Simulation summary

Calculations on C_O with added H near the a-HfO2/a-InGa3Zn2O8 interface (distance from interface 1 into the amorphous InGa3Zn2O8: 1.9 Å) with DFT-HSE06 (remark: one site in one model; one charge is only metastable; the glass itself may hold the carrier; the passivant doesn't stay bonded at the defect; includes a wider rearrangement of the stack; its depth differs with its charge; this method missed its lab check) yield a (+5/-1) charge transition level above the a-InGa3Zn2O8 VBM of 3.26 eV. Calculations on O-deficient site (V_O) with added N close to the a-Al2O3/a-InGa3Zn2O8 interface (distance from interface 1 into the amorphous Al2O3: 5.2 Å) with TASK (remark: one site in one model; the defect moves or rebonds away from this site; includes a wider rearrangement of the stack; the same calculation in HSE06 missed its lab check) yield a (+5/+3) charge transition level above the a-InGa3Zn2O8 VBM of 0.53 eV.